Calculated properties

1. θ-alumina (#12), F–H complex (F_O–Hᵢ), charge +1, spin 1/2, on the O site with 3 Al at a mean 1.83 Å, about C1 symmetry, nucleus: O with 1 H at 1.44 Å and 3 Al at 1.79 to 1.94 Å, 1.44 Å from the atom with the most spin: r2SCAN on HSE06 geometries (remark: this charge is never the stable one; in a test radical the isotropic part was over 25% off the all-electron value) isotropic ¹⁷O hyperfine coupling a -171 MHz, axial ¹⁷O hyperfine coupling b (A∥ = a + 2b) -37.0 MHz
2. m-hafnium oxide, La–W complex (La_Hf–W_Hf), charge -1, spin 1, about C1 symmetry, nucleus: O with 2 Hf at 2.05 to 2.09 Å and 1 W at 2.08 Å, 2.08 Å from the atom with the most spin: HSE06 hybrid DFT isotropic ¹⁷O hyperfine coupling a 2.39 MHz, axial ¹⁷O hyperfine coupling b (A∥ = a + 2b) -2.62 MHz, quadrupole coupling eQVzz/h of ¹⁷O -3.06 MHz, field-gradient asymmetry η 0.49, net spin on the atom (in its Voronoi cell) 0.077 electrons, net s spin on the atom (in its PAW sphere) -0.001 electrons
3. HZO (HfZrO₄) (#7), F–Mg complex (F_O–Mg_Hf), polar orthorhombic phase, Hf and Zr in alternate (001) planes, charge 0, spin 1/2, on the O site with 1 Hf and 2 Zr at a mean 2.11 Å, about C1 symmetry, nucleus: O with 1 Mg at 2.10 Å, 1 Hf at 2.26 Å and 1 Zr at 2.27 Å, with the most spin: PBEsol on HSE06 geometries (remark: this charge is never the stable one) isotropic ¹⁷O hyperfine coupling a -24.4 MHz, axial ¹⁷O hyperfine coupling b (A∥ = a + 2b) -91.2 MHz, quadrupole coupling eQVzz/h of ¹⁷O -9.76 MHz, net spin on the atom (in its Voronoi cell) 0.621 electrons
4. β-gallium oxide, Zr–O complex (Zr_Ga–Oᵢ), charge 0, spin 1/2, on the Ga site with 6 O at a mean 2.00 Å, about C1 symmetry, nucleus: O with 2 Ga at 1.86 to 1.92 Å, 1 O at 2.05 Å and 1 Zr at 2.06 Å, 2.05 Å from the atom with the most spin: DD-PBE0 on HSE06 geometries (remark: this charge is never the stable one) isotropic ¹⁷O hyperfine coupling a -52.4 MHz, axial ¹⁷O hyperfine coupling b (A∥ = a + 2b) -46.0 MHz, quadrupole coupling eQVzz/h of ¹⁷O -2.48 MHz, net spin on the atom (in its Voronoi cell) 0.253 electrons
5. monoclinic ZrO2 (P21/c), N on O's site next to Sc on Zr's site, charge -1, spin 1/2, on the O site with 4 Zr at a mean 2.21 Å, about C1 symmetry, nucleus: O with 3 Zr at 2.15 to 2.28 Å and 1 Sc at 2.20 Å, 2.69 Å from the atom with the most spin: r2SCAN on HSE06 geometries (remark: this charge is never the stable one; in a test radical the isotropic part was over 25% off the all-electron value) isotropic ¹⁷O hyperfine coupling a -15.6 MHz, axial ¹⁷O hyperfine coupling b (A∥ = a + 2b) -6.90 MHz